First-principles data

| formula | space group | theory | result |
|---|---|---|---|
| rhombohedral SrMgAg4In2 | R-3m | DFT (r2SCAN) | mean Bader charge (Sr) 1.40 e; mean Bader charge (Mg) 1.57 e; mean Bader charge (Ag) -0.75 e; mean Bader charge (In) 0.02 e |
| monoclinic Sc2Pd2Ga3 | C2/m | DFT (r2SCAN) | quadrupole coupling size (Pd) 51.3 MHz; highest NQR line (Pd) 14.6 MHz |
| BaAu2Te2 | I41/amd | r²SCAN+rVV10 | mean Bader charge (Ba) 1.44 e; mean Bader charge (Au) -0.25 e; mean Bader charge (Te) -0.48 e |
| monoclinic Cs2Pb3Br8 | C2/m | r²SCAN+rVV10 shifted to the HSE06 gap | refractive index at long wavelengths 1.90; electronic permittivity 3.61; refractive index at 589 nm 1.97; birefringence at long wavelengths 0.017; birefringence at 589 nm 0.021; Abbe number 18 |
| tetragonal La2RhPt3Zn4 | P-4m2 | DFT (r2SCAN) | interband ε2 (3 eV) 13; interband ε2 (5 eV) 5.3 |
| Zr2Pt9Au | P4/mmm | DFT (r2SCAN) | mean Bader charge (Zr) 1.96 e; mean Bader charge (Pt) -0.43 e; mean Bader charge (Au) 0.00 e |
| rhombohedral SrMn(CO3)2 | R-3 | r²SCAN+U | magnetic moment 0.00 μB per atom |
| tetragonal ScNi9Ge2 | P4/mmm | DFT (r2SCAN) | formation energy -0.28 eV per atom |